## zinc silicate-II, neutral zinc vacancy defect (VZn)
r2SCAN with the RPA's correction results
formation energy of a neutral Zn vacancy including the random phase approximation correction: 8.05 eV